DFT results

PbZnS2 in Cm, (010) surface, 3.8 Å film by PBEsol (remark: doubtful: the cells may differ in a second way, such as a distortion that only some of them made, so their differences needn't come from the stated change) => ionization potential 5.55 eV
rhombohedral ZnSnSeTe in R3m, rhombohedral, neutral vacancy on the Zn sublattice (V_Zn), vs. pure elements, 28 atoms/cell by LDA (remark: doubtful: it includes the strain energy of another functional's geometry) => formation energy 1.14 eV
rhombohedral AlYO₃ (112̄0) surface in R3̄c, rhombohedral, 10.6 Å thin film by HSE06@PBE => ionization potential 7.74 eV
Al2SeS, neutral S vacancy in a sheet, 36-atom cell, from the pure elements by PBEsol => formation energy 3.63 eV
rhombohedral ZnSnTe₂ in R3m, rhombohedral by TPSS => computed min. direct gap 0.621 eV
Ta3Nb3P2N4 in P1 by PET-OMat-S (machine-learned potential) => volume per atom 12.8 Å³ per atom
Ta3CN2 in Amm2 by PET-MAD-S 1.6 (machine-learned potential) => ΔH_f -1.00 eV atom⁻¹
monoclinic TiSiN₂O in Cm, monoclinic by PBEsol => hole effective mass (harmonic mean over directions) 1.345 m_e
PbSe in Cmcm, sheet, 2 layers by HSE06@PBE => ionization potential 4.79 eV
orthorhombic Al₃Ga₂P₂As₃ (100) surface in Imm2, orthorhombic, 6.0 Å thin film by HSE06@PBE => computed min. direct gap 1.259 eV
YGaO3 in R32, neutral Ga vacancy, 40-atom cell, from the pure elements by MACE-MPA-0 (machine-learned potential) => formation energy 6.55 eV
trigonal Al₃Ga₃P₂As₄ in P3m1, trigonal, Ga-site Si (Si_Ga) (site 1 of 3), 1 of 9 replaced by PBE (remark: doubtful: it includes the strain energy of another functional's geometry) => ΔE_sub 1.25 eV
rhombohedral Zn₂HgCd₂S₅ (112̄0) surface in R3m, rhombohedral, 8.1 Å thin film by PBE => ionization potential 5.95 eV
hexagonal SnNbS₂ in P6₃/mmc, hexagonal, Sn-site In (In_Sn), 1 of 8 replaced by WC (remark: doubtful: it includes the strain energy of another functional's geometry) => ΔE_sub 0.05 eV
gamma-P₃N₅ (100) surface, 5.2 Å thin film by r2SCAN => γ_surf 1.98 J m⁻²
hexagonal Ta₂N in P3̄1m, trigonal by PBEsol => volume per atom 13.1 Å³ per atom
SnPtSe4 in P2/m, sheet, 1 layer by rev-vdW-DF2 => ionization potential 5.64 eV
Pb2ZrTiO6 in Cm, neutral O vacancy (next to 1 Ti and 1 Zr), 30-atom cell, from the pure elements by SevenNet-l3i5+D3(BJ) (machine-learned potential) => formation energy 5.20 eV
monoclinic Ti₂ZrN₃ in C2/m, monoclinic, Ti-site Bi (Bi_Ti), 1 of 10 replaced by PBE => density of states within about 0.4 eV of the Fermi energy 0.402 states/eV per atom
trigonal WMoS₃Se in P3m1, trigonal, neutral vacancy on the Mo sublattice (V_Mo) (next to 6 S), 36-atom supercell by vdW-DF-cx (remark: doubtful: the moment doesn't fit the electron count, so bands are partly filled on this k-mesh) => total spin moment m_s of the cell 1.36 Bohr magnetons, max. atomic spin moment m_s 0.201 Bohr magnetons
Zr₃Hf₂S₁₀, nanosheet by r2SCAN+D3(BJ) => ionization potential 6.78 eV
monoclinic Ti₂Zn₃Ge₃ in C2/m, monoclinic by PBEsol => ΔH_f -0.27 eV atom⁻¹
kesterite SnZnAg₂Te₄, Sn-site In (In_Sn), 1 of 4 replaced by PBEsol => lattice parameter along the a axis 6.301 angstrom, c-axis lattice parameter 12.51 angstrom, average nearest-neighbor distance at the 4-coordinate dopant site 2.796 angstrom, relative variation of the volume per atom -0.425 %
rock-salt YBi in Fm-3m, (110) surface, 6.6 Å film by r2SCAN => work function Φ 3.86 eV